First-principles data

monoclinic HfO2 [P2_1/c], Ta in an interstitial position, charge +3, atom: Ta with 7 O at 2.03 to 2.35 Å and 1 Hf at 2.52 Å, part of the defect by HSE06 ΔSCF on r²SCAN geometries (remark: such values missed their lab check, which had only other elements; the ground state's spin is unsure; the frozen core may make Ta's shifts 10 to 20% too large) -> Ta 4f core-level binding energy shift relative to substitutional Ta on the Hf site in charge state +1 -2.33 eV
amorphous HfO2 sandwiched between TaN(001) electrodes with 4.8 additional O atoms/nm², Ta atom (bonded to 2 O at 1.97 to 2.10 Å and 4 N at 2.00 to 2.16 Å; bonded to the added N; 0.6 Å outside the electrode's outer plane) at interstitial N (1.6 Å into the amorphous HfO2 from the electrode's outer plane) in a stack by LAK ΔSCF on r²SCAN geometries (remark: atoms' shifts narrowly missed their lab check; one small model of the interface; the stack has a lower, rebuilt form; includes a wider rearrangement of the stack) -> Ta 4f core-level shift (CLS) referenced to the same atom in the defect-free cell -0.42 eV
amorphous Ta2O5 sandwiched between TiN(001) electrodes with 5.2 additional O atoms/nm², Ta atom (bonded to 6 O at 1.87 to 2.18 Å; bonded to the added O; 3.2 Å into the amorphous Ta2O5 from the electrode's outer plane) at interstitial O (1.8 Å into the amorphous Ta2O5 from the electrode's outer plane) in a stack by LAK ΔSCF on r²SCAN geometries (remark: atoms' shifts narrowly missed their lab check; one small model of the interface; includes a wider rearrangement of the stack; without the defect, a final state screened by an electron from the metal, up to 1 eV under the poorly screened one; a final state screened by an electron from the metal, up to 1 eV under the poorly screened one) -> Ta 4f core-level shift (CLS) referenced to the same atom in the defect-free cell 0.00 eV